triclinic C5H4N2O3Se2 (P-1) (pressurized to 2 GPa) was studied in HSE06+D3, where its calculated energy gap equals 2.89 eV. orthorhombic RhNb2 (Fmmm) was studied in DFT-PBEsol, where its calculated energy gap equals 0.00 eV.